Crystal & Symmetry & Case & experiment & Functional & Remark & Result \\
\hline
MnPt2Sn4 & No. 166 & (0001) surface, t_film = 9.1 Å & - & r2SCAN & - & average nearest-neighbor distance 2.684 angstrom; distance between the top and bottom atomic planes of the slab 7.147 angstrom; shortest interatomic contact 2.608 angstrom \\
TiVC2 & P63/mmc & (11-20) surface, 7.4 Å film & - & HSE06 & doubtful: it includes the strain energy of another functional's geometry & E_surf 3.0 J/m² \\
Ti4VAl2C3 & No. 160 & N(C) center (site 2 of 3), 1 in every 12 substituted & - & PET-OMat-S (machine-learned potential) & - & substitutional energy -2.0 eV \\
ordered In0.5Ga0.5As & No. 166 & B(Ga) center, 1 in every 7 substituted & - & PBEsol & - & near-Fermi-level density of states (DOS, window half-width ≈ 0.4 eV) 0.361 states/eV per atom \\
PdAg3 & P63/mmc & Li substituting for Ag, 1 in 18 & - & AM05 & - & near-Fermi-level density of states (DOS, window half-width ≈ 0.4 eV) 0.282 states/eV per atom \\
MnCuFeGe3 & No. 74 & - & - & PET-OMat-S (machine-learned potential) & - & atomic volume 15 Å3/atom \\
ordered Ga1.5Al0.5NP & No. 38 & B(Al) center, 1 in every 4 substituted & - & HSE06 & - & computed widest DOS gap near the Fermi level E_F 0.239 eV; computed HOMO-LUMO energy gap ΔE_HL 0.239 eV \\
YGe2NbO6 & No. 38 & (010) surface, t_film = 9.3 Å & - & HSE06 & - & E_surf 0.5 J/m² \\
Mg3YPd4 & No. 123 & Lu(Y) center, 1 in every 4 substituted & - & PBEsol & - & substitutional energy -0.2 eV \\
In2ZrF6 & No. 12 & (010) surface, t_film = 11.6 Å & - & HSE12s & - & CBM depth below vacuum 3.2 eV \\
Sn3S2Se4 & - & sheet & - & PBEsol & - & computed widest DOS gap near the Fermi level E_F 0.834 eV; computed HOMO-LUMO energy gap ΔE_HL 0.834 eV \\
CdC4N2H4Cl2 & No. 12 & Te(Cl) center, 1 in every 4 substituted & - & HSE06 & - & computed HOMO-LUMO energy gap ΔE_HL 1.336 eV; total spin magnetic moment of the cell 1 Bohr magnetons; maximum atom-resolved spin moment 0.613 Bohr magnetons \\
2H-ScCuO2 & - & Nb(Sc) center, 1 in every 8 substituted & undoped ScCuO2 (phase not stated): optical gap = 3.3 eV & HSE06 & - & computed widest DOS gap near the Fermi level E_F 1.607 eV; computed HOMO-LUMO energy gap ΔE_HL 1.223 eV; total spin magnetic moment of the cell 2 Bohr magnetons; maximum atom-resolved spin moment 1.433 Bohr magnetons \\
Zr6PdSn2 & No. 157 & Vac(Sn)⁰ center, cell size N_atoms = 27 & - & HISS & - & near-Fermi-level density of states (DOS, window half-width ≈ 0.4 eV) 0.687 states/eV per atom \\
GaBiO4 & No. 65 & S(O) center (next to 1 Bi and 2 Ga), 1 in every 16 substituted & - & B3PW91 & - & computed widest DOS gap near the Fermi level E_F 1.139 eV; computed HOMO-LUMO energy gap ΔE_HL 0.419 eV \\
CaRh2Si2 & I4/mmm & (100) surface, 4.0 Å film & - & r2SCAN & - & E_surf 1.8 J/m² \\
SbTe & P-3m1 & Sc substituting for Sb (site 1 of 3), 1 in 18 & - & rev-vdW-DF2 & - & substitutional energy -2.6 eV \\
PbTl2OsO6 & No. 148 & Zn(Tl) center, 1 in every 6 substituted & - & PBEsol & doubtful & substitutional energy -0.5 eV \\
Ag2TlInS4 & No. 82 & - & - & BEEF-vdW & - & atomic volume 27 Å3/atom \\
MnAs2F12 & No. 2 & 2D sheet, 2-layer stack & - & rVV10 & - & maximum atom-resolved spin moment 4.340 Bohr magnetons \\
MgCrP2O7 & No. 5 & - & - & WC & - & computed HOMO-LUMO energy gap ΔE_HL 0.777 eV \\
Sr2SiF8 & C2/m & (001) surface, 13.1 Å film & - & vdW-DF3-opt2 & - & computed E_g 5.2 eV \\
ordered Rb0.8K0.2F & No. 139 & - & - & PBEsol & - & lowest Γ-point phonon frequency excluding acoustic modes (imaginary reported as negative) 36.85 cm-1 \\
Pb2In3GaO8 & R-3m & - & - & LDA & doubtful: it includes the strain energy of another functional's geometry & mixing energy relative to PbIn2O4 and PbGa2O4 in the Fd-3m structure -11.26 meV/atom \\